- R-stacked bilayer WSe2 sliding from the AbA BcB to the AbA CaC configuration, at +4% biaxial strain, sites lettered from the bottom, anions in capitals: optB86b-vdW (remark: not checked against measurements; sensitive to the choice of valence shells) energy of a shear domain wall (Frenkel-Kontorova model) 0.874 eV/nm, energy of a tensile domain wall (Frenkel-Kontorova model) 1.376 eV/nm, width of a tensile domain wall (Frenkel-Kontorova model) 5.56 nm
- clean Mo(110), reaction MoO2Cl2 → MoOCl2* + O* at a full inhibitor layer of methanesulfonic acid (bound by MeSO3H → CH3SO3* + ½ H2; 5.9 per nm²), 1.54 nm² cell: optB88-vdW//r2SCAN+rVV10 (remark: not checked against measurements; an inhibitor lifts off the surface, over an unknown barrier; includes a rearrangement of the surface; the inhibitors move aside, over an unknown barrier; the top may be a constrained point on the way into the layer) transition-state energy (relative to the separated reactants) 0.48 eV, shift of the transition-state energy by the inhibitor (inhibited less uninhibited surface, each at its best site) 5.11 eV
- wz-GaN with Sc on 16.7% of all cation sites, ordered into alternate cation layers along c, stress-free, Ga40Sc8N48 cell: DFT-LDA (remark: not checked against measurements) longitudinal sound speed along c at open circuit 7.65 km/s
- gas-phase reaction Nb(nPr)Cl4 → NbCl4 + nPr: a collision-limit estimate on r2SCAN-D4//PBE0-D3(BJ) (remark: not checked against measurements) log10 of an upper bound on the high-pressure rate constant in s⁻¹ (200 °C) 3.4, log10 of an upper bound on the high-pressure rate constant in s⁻¹ (300 °C) 6.3, log10 of an upper bound on the high-pressure rate constant in s⁻¹ (400 °C) 8.4
- one tungsten atom on free-standing graphene with a double vacancy whose 4 edge atoms are replaced by nitrogen: r2SCAN+rVV10 (remark: this method missed its lab check) binding energy (at its deepest site, against the free atom, positive if bound) 7.61 eV, energy relative to the free atom (at the transition state for passing through) -7.20 eV, energy relative to bulk W (at its deepest site) 0.75 eV, energy relative to bulk W (at the transition state for passing through) 1.16 eV, energy relative to an adatom on the pristine sheet (at its deepest site) -7.02 eV, energy relative to an adatom on the pristine sheet (at the transition state for passing through) -6.61 eV
- amorphous multicomponent oxide with In, Ga and Zn cations in a mole ratio of 2:1:1, O atom (bonded to 2 Ga and 1 Zn; 3.71 Å from the defect) at interstitial H (charge -1; as a hydroxyl; nearest metals Ga at 2.4 Å, Zn at 2.6 Å, Ga at 2.6 Å, Ga at 2.6 Å and In at 2.9 Å): r2SCAN meta-GGA (remark: such values missed their lab check; a learned potential made the glass; the structure isn't a minimum in HSE06; metals trap two of the electrons, and in HSE06 such forms are almost never as stable as charge +1; includes a lasting rearrangement of the glass; the sign means little, as η is near 1) quadrupole coupling C_Q of ¹⁷O 3.58 MHz, field-gradient asymmetry η 1
- baddeleyite-type hafnium(IV) oxide, Si-O pair (Si_{Hf}–O_{i}), charge +1, spin 1/2, about C1 symmetry, nucleus: Si with 6 O at 1.72 to 1.88 Å, part of the defect, 1.83 Å from the atom with the most spin: DD-PBE0 on HSE06 geometries (remark: the isotropic part lacks core polarization) isotropic ²⁹Si hyperfine coupling a 16.5 MHz, axial ²⁹Si hyperfine coupling b (A∥ = a + 2b) -0.46 MHz
- an isolated pair of neutral Cr and W atoms, lowest electronic state found, relative to the separate atoms: scalar-relativistic MP2 (remark: not checked against measurements; lacks spin-orbit coupling, which matters here; less sure, as one determinant describes the pair poorly) interaction energy (1.8 Å apart) -2.566 eV
- gaseous ZnEt(NMe2), name: (dimethylamido)(ethyl)zinc: ωB97X-D3(BJ) zero-point energy 3.989 eV
- GaAs in F-43m, Cu on Ga's site at the Ga core of the 30° Shockley partial, Burgers vector 1/6⟨112⟩, line along ⟨110⟩, glide plane (111), core structure: glide set, with its core atoms paired along the line, one defect per 16.0 Å of line: HSE06 on r2SCAN geometries (remark: not checked against measurements) most stable charge state (at the core, Fermi level at mid-gap) 0.00 e, most stable charge state (in the bulk, Fermi level at mid-gap) -2 e, transition level above the bulk valence band (0/-2, at the core) 1.15 eV, transition level above the bulk valence band (0/-1, in the bulk) 0.12 eV, transition level above the bulk valence band (-1/-2, in the bulk) 0.49 eV
- silicon substituted for nickel at the coincidence-site-lattice (CSL) interface of NiAl(110) and Ru(0001), one solute atom per 0.93 nm², matched at 8:15 surface cells, rotated by 30°, Ru strained by -0.2% and -2.2%: RPBE (remark: not checked against measurements; an idealized interface, with no sites tried inside the Ru) segregation energy from a substitutional site in bulk NiAl (negative if bound) (most stable site) -1.85 eV
- 4H-carborundum in P63mc, C-H pair (C_{Si}–H_{i}), 4H polytype, charge -1, Cs symmetry, local vibrational mode: the 2nd highest of 3, a bend or wag of H across its bond to C: PBEsol at r2SCAN's lattice harmonic wavenumber 1299 cm-1
- one Ir atom adsorbed on the Ti(0001) slab with an applied equibiaxial tensile strain of 1.5%: DFT (PBEsol) (remark: the same calculation in r2SCAN+rVV10 missed its lab check on metal adatoms) adsorption energy from the free atom (negative if bound) -9.239 eV
- the gas-phase reaction Hf(CH3)2Cp2 + cyclo[OSiH2OSiH2OSiH2OSiH2] → Hf(OSiH2OSiH2OSiH2OSiH2CH3)(CH3)Cp2, second reactant: a molecular model of a siloxane ring of four Si; surface modeled: silica: ωB97X-D3(BJ) Hf-C distance (reacting bond in the first reactant) 2.25 Å, Hf-C Mayer bond order (reacting bond in the first reactant) 1.07, Hirshfeld charge on the Hf in the first reactant 0.53 e, Si-O distance (reacting bond in the second reactant) 1.63 Å, Si-O Mayer bond order (reacting bond in the second reactant) 1.12, Hirshfeld charge on the Si at the reaction site in the second reactant 0.5 e
- m-zirconium(IV) oxide, As on the Zr site (AsZr), charge -2, spin 1/2, about C1 symmetry, nucleus: O with 3 Zr at 2.05 to 2.16 Å, 2.91 Å from the atom with the most spin: PBEsol on HSE06 geometries (remark: this charge is never the stable one) isotropic ¹⁷O hyperfine coupling a -9.94 MHz, axial ¹⁷O hyperfine coupling b (A∥ = a + 2b) -0.94 MHz, quadrupole coupling eQVzz/h of ¹⁷O -0.94 MHz, net spin on the atom (in its Voronoi cell) 0.013 electrons
- amorphous In-Ga oxide (In:Ga = 3:1), O atom (bonded to 4 In at 2.07 to 2.60 Å), defect-free, quenched sample 1: r2SCAN meta-GGA (remark: such values missed their lab check; a learned potential made the glass) quadrupole coupling C_Q of ¹⁷O 4.01 MHz, field-gradient asymmetry η 0.19
- the gas-phase reaction Hf(CH3O)(MeCp)2(CH3) + SiH(NH2)3 → HfH(CH3O)(MeCp)2 + Si(CH3)(NH2)3, second reactant: a molecular model of a hydride on nitride; surface modeled: silicon nitride: ωB97X-D3(BJ) activation entropy at 298 K and 1 bar (from separated reactants, singlet path) -213.4 J/(mol K), zero-point contribution to the activation enthalpy (from separated reactants, singlet path) 11.3 kJ/mol
- appearance of H⁺ from gaseous SiH3(OH) under electron impact (co-products: SiH2(OH) + 2 e⁻): CCSD(T)//ωB97X-D3(BJ) (remark: not checked against measurements) thermochemical threshold energy at 0 K 17.55 eV
- beta-trisilicon tetranitride, B-C pair (BSi–CN), charge +1, spin 1/2, on the N site with 3 Si at a mean 1.73 Å, about C1 symmetry, nucleus: Si with 3 N at 1.71 to 1.73 Å and 1 C at 1.88 Å, 1.88 Å from the atom with the most spin: HSE06 hybrid DFT (remark: the isotropic part lacks core polarization) principal ²⁹Si hyperfine value (smallest in size) 22.6 MHz, principal ²⁹Si hyperfine value (middle in size) 26.7 MHz, principal ²⁹Si hyperfine value (largest in size) 29.9 MHz
- gaseous Si(NMe2)(OEt), name: (dimethylamido)(ethoxo)silicon: ωB97M-V without VV10//ωB97X-D3(BJ) (remark: not checked against measurements) mean static electronic polarizability 14.4 Å³
- reaction TiCpCl2* → TiCpCl* + Cl* on N/Ti-terminated TiN(100): harmonic transition-state theory on RPBE//rev-vdW-DF2 log10 of the forward rate constant in s⁻¹ (200 °C) 5.3, log10 of the forward rate constant in s⁻¹ (300 °C) 6.7, log10 of the forward rate constant in s⁻¹ (400 °C) 7.6, log10 of the backward rate constant in s⁻¹ (300 °C, per site at unit coverages) 9.3
- gaseous La(SH)3, name: tris(sulfanyl)lanthanum: PBE0-D3(BJ)//ωB97X-D3(BJ) (remark: not checked against measurements) vertical ionization energy 8.93 eV, adiabatic ionization energy 8.21 eV, vertical electron affinity 1.12 eV, adiabatic electron affinity 1.29 eV, anion vertical detachment energy 1.64 eV
- fourth intermediate in the aqueous cleavage of the Si-N bond of Si(NH2)2(OH)-N(SiH3)2 (a cluster model of silicon nitride) by HF, 3 further explicit waters, etchant at 1 mol/L, associative path; at this point: adduct: B3LYP-D4/C-PCM Si-N distance (bond to the leaving group) 1.969 Å, Si-F distance (new bond) 1.704 Å, angle between the new bond and the bond to the leaving group 91 degrees
- reaction 2 Co(CO)3(NO)(g) + 9 AlH(CH3)2(g) → Co2Al9(s) + 2 HCN(g) + 8 CO(g) + 19/2 H2(g) + 14 CH3(g): rev-vdW-DF2 (remark: this method missed its lab check, putting depositions too far uphill) electronic reaction energy 25.86 eV, reaction free energy with each gas at 1 bar (200 °C) 10.88 eV, reaction free energy with each gas at 1 bar (300 °C) 8.23 eV, reaction free energy with each gas at 1 bar (400 °C) 5.61 eV
- pair of neutral Sn and Hf atoms in vacuum, lowest electronic state found, relative to the separate atoms: scalar-relativistic r2SCAN (remark: not checked against measurements; lacks spin-orbit coupling, which matters here) interaction energy (1.8 Å apart) 8.611 eV, interaction energy (2 Å apart) 2.234 eV, interaction energy (2.2 Å apart) -0.716 eV, interaction energy (2.4 Å apart) -1.846 eV
- the gas-phase dissociation CrO2Br2 → CrO2Br + Br: CCSD(T)//ωB97X-D3(BJ) (remark: not checked against measurements; some of this molecule's thresholds have a large triples correction; spin-contaminated) bond dissociation energy at 0 K 2.88 eV
- gaseous SnMe3(NH2)⁺, doublet, cation of: amidotrimethyltin: ωB97X-D3(BJ) zero-point energy 3.605 eV
- one Rh atom on free-standing pristine monolayer InSe, where it lands: r2SCAN+rVV10 Bader charge of Rh -0.16 e, Hirshfeld moment of Rh 0.56 μB, net spin moment 1 μB, shortest Rh-Se distance 2.30 Å, shortest Rh-In distance 2.56 Å
- gaseous InMe(PH3), name: methyl(phosphine)indium: ωB97M-V//ωB97X-D3(BJ) ground-state spin multiplicity 1
- aqueous complex formation ([Zn(H2O)6]^2+ + C4H5NO4^2- = [Zn(C4H5NO4)(H2O)3] + 3 H2O), ligand, in any protonation state: L-aspartate: PBE0-D3(BJ)/SMD//B3LYP-D4 with 12 explicit outer waters (remark: the same calculation in ωB97M-V/SMD missed its lab check; the method's mean absolute error on like measurements is 2.2 log units) log10 of the binding constant at 25 °C 11.9
- polar orthorhombic (Pca21) HfO2 with Y on 6.25% of the cation sites and Ta on 6.25% of the cation sites, stress-free, one quasi-random Hf28Y2Ta2O64 cell: HSE06 hybrid DFT (remark: not checked against measurements) mean optical permittivity 4.44
- low-density a-InGaZnO4 (ρ = 5.53 g/cm³), Zn atom (bonded to 4 O; to 5 O without the defect; 3.81 Å from the defect) at an O vacancy (charge 0; the missing O was bonded to 2 In and 1 Ga; nearest metals In at 1.5 Å, In at 2.0 Å, Ga at 2.9 Å, Ga at 3.2 Å and In at 3.2 Å): LAK on r2SCAN geometries (remark: such values missed their lab check; a learned potential made the glass) quadrupole coupling C_Q of ⁶⁷Zn -22.0 MHz